Within r2SCAN, Ni diffusion via vacancies in tantalum carbide (Ta2C) [P-3m1] (replacing tantalum, with a tantalum-site vacancy as its partner) (remark: not checked against measurements; activation energies built on it missed their lab check) is found to have a migration barrier (within the (001) plane) of 3.30 eV, a upper bound on the migration barrier (in all three dimensions) of 4.80 eV and a top of the highest hop in which the guest moves (above the lowest guest-vacancy pair) of 1.94 eV.
Within transition-state theory on rev-vdW-DF2//r2SCAN+rVV10, the reaction MoCl5 → MoCl4* + Cl* at a full inhibitor layer of (dimethylamino)trimethylsilane (bound by SiMe3(NMe2) + H* → SiC3H9* + C2H7N; 3.9 per nm²), less one molecule per cell, on amorphous Ta2O5 with 4.7 OH/nm² (1.27 nm² supercell, gas pressure 10 Pa) (remark: not checked against measurements; a higher saddle may lie on the way; a product has no bond to the surface, and might desorb; an unconfirmed saddle; one patch of a glass that a learned potential made; the product can fall back, so it assumes a further step that takes 1 s; the slab has a lower form; with estimated vibrations) is found to have a log10 of the net rate per site in s⁻¹, ignoring competing reactions (250 °C) of -4.8, a log10 of the net rate per site in s⁻¹, ignoring competing reactions (400 °C) of -6.4 and a log10 of the net rate per site in s⁻¹, ignoring competing reactions (550 °C) of -7.6.
Within r2SCAN, an H atom (neighbours Zn at 1.61 Å (which has 3 O), Ga at 1.90 Å (5 O); nearest O at 2.55 and 2.55 Å) at an O vacancy holding one H (charge -1; as H on metal; the missing O was bonded to 1 In, 1 Ga and 1 Zn; nearest metals In at 1.6 Å, Ga at 1.7 Å, Zn at 2.5 Å, Zn at 2.7 Å and Ga at 3.7 Å) in amorphous InGaZnO4 (remark: such values missed their lab check, which had only other elements; a learned potential made the glass; metals trap two of the electrons, and in HSE06 such forms are almost never as stable as charge +1) is found to have a quadrupole coupling C_Q of ²H of 0.061 MHz and a field-gradient asymmetry η of 0.32.
Within PBEsol on rescaled r2SCAN geometries, an isolated [110] wire in vacuum, 0.6 nm in diameter, of intermetallic TiAl [P4/mmm] (indices of the four-atom cell, 5 atoms per repeat, as Al3Ti2) (remark: this method missed its lab check on elements' work functions) is found to have a work function of 4.15 eV.
O vacancy decorated with 2 H atoms near the amorphous Al2O3/amorphous InGaZnO4 interface (z = 6.4 Å into amorphous InGaZnO4, with z = 0 at interface 1) was studied in r2SCAN (remark: one site in one model; the defect moves or rebonds away from this site; a lower structure may be missing; includes a wider rearrangement of the stack; not checked against measurements), where its binding energy (positive if bound) relative to 2 free H atoms (charge +2 before and after) equals 4.91 eV.
Within PBE0-D3(BJ)//ωB97X-D3(BJ), the gas-phase ion-pair formation e⁻ + MoH(CO)2 → Mo(CO)2⁺ + H⁻ + e⁻ (remark: not checked against measurements) is found to have a thermochemical threshold energy at 0 K of 9.19 eV.
the gas-phase ion-pair formation e⁻ + ZrEt4 → ZrEt3⁺ (rearranged) + C2H5⁻ + e⁻ was studied in PBE0-D3(BJ)//ωB97X-D3(BJ) (remark: not checked against measurements), where its thermochemical threshold energy at 0 K equals 8.09 eV.
a free-standing (011) slab of monoclinic (P21/c) HfO2 with 8 cation layers (3 HF adsorbed on each surface per 37 Å² cell) was studied in one-shot HSE06 on r2SCAN+rVV10 orbitals and geometries (remark: not checked against measurements; sensitive to the arrangement of H; the k-mesh can miss a band edge), where its ionisation energy (mean of both faces) equals 8.61 eV, its electron affinity (mean of both faces) equals 2.63 eV and its calculated band gap (counting any surface states) equals 5.98 eV.
the gas-phase dissociation SiH(OMe)2 → SiH(OMe) + OCH3 was studied in B2GP-PLYP-D3(BJ)//ωB97X-D3(BJ) (remark: not checked against measurements), where its bond dissociation energy at 0 K equals 3.39 eV.
Within HISS, nitrogen incorporated in place of oxygen in an amorphous oxide of In, Ga and Zn in the atomic ratio 1:3:2 (in place of an O atom that had two Ga neighbors at 1.84 and 1.85 Å and one Zn neighbor at 1.99 Å) (remark: a learned potential made the glass; not checked against measurements, and a related check on crystals missed; a single hole may be bound too weakly; one site in one model) is found to have an effective correlation energy U of 0.68 eV.
Within RPBE on rescaled rev-vdW-DF2 geometries, Br in place of one Si atom 2.5 Å below the Ni/Si-terminated NiSi(111) surface (axes b < a < c) (remark: the same calculation in rev-vdW-DF2 missed its lab check on pure metals) is found to have a substitution energy (Br taken from gaseous HBr minus ½ H2, Si returned to solid Si) of 3.60 eV and a segregation energy (from the like site 4.9 Å deep, negative if this site is favored) of -0.02 eV.
electron-impact ion-pair formation from gas-phase MoH(CO) producing MoH⁻ and CO⁺ was studied in B2GP-PLYP-D3(BJ)//ωB97X-D3(BJ) (remark: not checked against measurements; a ground state's spin is unsure; spin-contaminated), where its thermochemical threshold energy at 0 K equals 14.54 eV.
Within r2SCAN+rVV10, the Ruddlesden–Popper (RP) compound Ba4Sn3O10 (stress-free I4/mmm structure, axes of the undistorted Ruddlesden-Popper cell, a ≤ b) (remark: not checked against measurements) is found to have a mean bond angle at the anions that join octahedra of 179.3 degrees.
the C11b WSi2(110) / about 10 Å of melt-quenched TiN / C11b WSi2(110) junction (energetically most favorable of 3 small supercell samples, bottom-to-top layer order, in-plane alignment with close-packed rows parallel) was studied in PBEsol + Landauer transport (remark: the same calculation in r2SCAN missed its lab check on sharp joins of pure metals; a learned potential made the glass; sensitive to the cell, as the crystal has few channels), where its specific resistance equals 13.6 fΩ m², its mean electron reflection probability equals 65.1 % and its Landauer conductance per area equals 0.04806 ×10¹⁵ S/m².
Within r2SCAN + a Boltzmann size-effect model, lutetium palladium silicide (LuPd2Si2) [I4/mmm] (J ⟂ [100] within the (001) surface plane, single crystal, Fuchs-Sondheimer-type diffuse surfaces with p = 0) (remark: not checked against measurements; its bulk resistivity comes from a calculation that missed its lab check) is found to have a square-wire resistivity at 295 K (5 nm wide) of 56.9 μΩ cm, a square-wire resistivity at 295 K (10 nm wide) of 39.1 μΩ cm and a square-wire resistivity at 295 K (20 nm wide) of 30.2 μΩ cm.
Within LAK ΔSCF on r2SCAN geometries, an N atom (bonded to 5 Ti at 2.00 to 2.15 Å; 2.1 Å from the defect's centre; 1.1 Å into the electrode from the electrode's outer plane that the polarization points towards) (the lower in binding energy of 2 such) at a Ti vacancy (in the electrode's outer plane that the polarization points towards) in a stack of orthorhombic Hf0.5Zr0.5O2 sandwiched between two TiN(111) electrodes with 5.6 extra O/nm² (remark: atoms' shifts narrowly missed their lab check; one small model of the interface; the oxide has a head-to-head domain wall) is found to have a core-level N 1s binding energy (from the Fermi level, calibrated to one measured line) of 396.84 eV and a core-level N 1s binding-energy shift (relative to the mean line inside the electrode without the defect) of -0.05 eV.
Within harmonic transition-state theory on rev-vdW-DF2, the reaction Al(CH3CH(CH2)CH3)3* → Al(CH3CH(CH2)CH3)2* + CH3CH(CH2)CH3* on Al-terminated θ-CuAl2(001) precovered with 2.7 CH3CH(CH2)CH3 per nm² (slab cell with a surface area of 1.83 nm²) (remark: this method missed its lab check on clean surfaces' barriers; the layer rearranges into a higher form than its reference, and a lower one may exist; the search may have missed a lower arrangement of the layer; no saddle, as the path falls straight to the products; may be too fast, as any rise to the separated fragments isn't counted) is found to have a log10 of the reaction probability per collision from the gas (300 °C, if the layer doesn't block it) of -0.1.
Within ωB97M-V//ωB97X-D3(BJ), the gas-phase dissociation SiF4(NMe3)⁺ (in loosely held pieces) → SiF3(NMe3) + F⁺ (remark: not checked against measurements) is found to have a dissociation energy at 0 K of 16.13 eV.
CHC* on Al-terminated RuAl(100) was studied in RPBE//rev-vdW-DF2 (remark: the same calculation in rev-vdW-DF2 missed its lab check), where its formation energy (against CH4(g) and H2(g)) equals 3.94 eV.
Within detailed balance with unit sticking on rev-vdW-DF2, AlHCl2* on Al-terminated Al3Ta(110) (remark: this method missed its lab check on binding energies) is found to have a log10 of the desorption rate constant in s⁻¹ (200 °C) of -5.4, a log10 of the desorption rate constant in s⁻¹ (300 °C) of -1.5 and a log10 of the desorption rate constant in s⁻¹ (400 °C) of 1.2.
Pb replacing Al (Pb_Al) in alpha-Al2O3 [R-3c] (q = +1) was studied in r2SCAN (remark: such values missed their lab check), where its initial-state O 1s binding-energy shift from the perfect crystal (mean over 3 atoms 2.0 Å from the defect's centre) equals 1.31 eV, its initial-state O 1s binding-energy shift from the perfect crystal (mean over 3 atoms 2.2 Å from the defect's centre) equals 0.81 eV and its initial-state O 1s binding-energy shift from the perfect crystal (mean over 3 atoms 3.2 Å from the defect's centre) equals 0.49 eV.
cyclo[CCHCHCHCH] adsorbed on N-terminated ε-TaN(10-11) was studied in r2SCAN+rVV10//rev-vdW-DF2 (remark: the same calculation in rev-vdW-DF2 missed its lab check), where its formation energy (against CH4(g) and H2(g)) equals 4.33 eV.
Within rev-vdW-DF2, PCl3 on Ru(0001) with every fcc hollow filled by H (adsorbed as the whole molecule, 0.99 per square nanometre) (remark: not checked against measurements) is found to have an adsorption energy (negative if bound) of -0.57 eV.
perovskite (SrTiO3)_4 containing 1 substitutional Hf at Ti positions ((110)-oriented film under +2% biaxial strain, space group P1, pseudocubic setting with a ≤ b) was studied in LDA (remark: not checked against measurements; for one orientation of the dopants), where its lattice constant a equals 3.909 Å, its lattice constant b equals 3.913 Å, its lattice constant c equals 3.981 Å, its volume per formula unit equals 60.86 Å³, its mean bond angle at the anions that join octahedra equals 166.0 degrees and its largest deviation of a cell angle from 90° equals 2.1 degrees.
gaseous AlCl2(SH) was studied in PBE0-D3(BJ), where its dipole moment equals 1.02 D, its HOMO energy equals -8.28 eV, its calculated HOMO-LUMO gap equals 6.99 eV, its zero-point energy equals 34.0 kJ/mol, its standard entropy at 298 K equals 338 J/(mol K) and its harmonic wavenumber of the strongest infrared band equals 603 cm-1.
Within ωB97M-V//r2SCAN+rVV10, O2 adsorbed on amorphous SiO2 with 4.1 F per nm² (coverage 0.69 per nm², intact) (remark: not checked against measurements; one small patch, and a learned potential made the glass; the surface is metastable, as it has a lower form) is found to have an adsorption energy (negative if bound) of -0.20 eV.
Within ωB97M-V//ωB97X-D3(BJ), gaseous WCl5(SMe) (name: pentachloro(methanethiolato)tungsten) (remark: not checked against measurements; far from the other functionals) is found to have a vertical electron affinity of 3.90 eV, an adiabatic electron affinity of 4.20 eV and an anion vertical detachment energy of 4.36 eV.
Within HSE06 on r2SCAN+rVV10 geometries, wurtzite GaN with compensating vacancies on 2.08% of the cation sites and compensating vacancies on 2.08% of the N sites (stress-free, Ga47N47 cell, uniform polarization reversal through the layered hexagonal structure) (remark: not checked against measurements) is found to have a switching barrier of 420.0 meV per formula unit.
A Si antisite on the Hf site (Si_Hf) in zircon-type HfSiO4 (charge +1, spin 1/2, about C1 symmetry, nucleus: O with 1 Si at 1.63 Å and 2 Hf at 2.13 to 2.24 Å, 2.65 Å from the atom with the most spin) was studied in r2SCAN on HSE06 geometries (remark: a lower, rearranged state exists), where its quadrupole coupling eQVzz/h of ¹⁷O equals -2.43 MHz and its net spin on the atom (in its Voronoi cell) equals 0.043 electrons.
Within r2SCAN with HSE06 band edges, P replacing N (P_N) in beta-Si3N4 (Wyckoff position 6h, coordinated by 3 Si at 1.74 Å on average) (remark: a charge may not be stable; the carriers may be the host's own; the host's gap may be too narrow) is found to have a transition level above valence band (+2/+1) of 0.04 eV and a transition level below conduction band (+2/+1) of 5.72 eV.
Within HSE06 on r2SCAN geometries, a Ga atom (bonded to 4 O; 2.50 Å from the defect) at interstitial H (charge -1; as H on metal; nearest metals Zn at 1.8 Å, In at 1.8 Å, Ga at 2.5 Å, Ga at 3.1 Å and In at 3.2 Å) in amorphous 2:2:1 indium-gallium-zinc oxide (remark: such values missed their lab check; a learned potential made the glass; usually not the lowest form at this charge) is found to have a quadrupole coupling C_Q of ⁷¹Ga of -13.9 MHz.
Within PBEsol, V_Rh at the fcc Rh(111) surface (larger 150-site slab cell, bulk-terminated surface) (remark: the same calculation in r2SCAN missed its lab check on pure metals' adatoms) is found to have a migration barrier of 1.45 eV.